| compound | system | method | remark | result |
|---|---|---|---|---|
| bare monoclinic ZrO2(001) | ordered monolayer of the carboxylic acid C7H6O2 (R-COOH → RCOO* + H*, R = phenyl, H* on a surface anion), 3.73 molecules per nm², 1 per cell | optB88-vdW on rev-vdW-DF2 geometries | not checked against measurements; the surface may rebuild to a lower form; includes a rearrangement of the surface | reaction energy per molecule (from the uncoated surface and the gas, negative if favourable) -2.80 eV |
| bare Ag(111) surface | ordered monolayer of the sulfonic acid C18H38O3S (R-SO3H → RSO3* + ½ H2, R = octadecyl), 3.47 molecules per square nanometre, with 1 in the computational cell | r2SCAN+rVV10 on rev-vdW-DF2 geometries | not checked against measurements | reaction energy per molecule (from the uncoated surface and the gas, negative if favourable) -2.48 eV; work function of the uncoated surface 4.57 eV |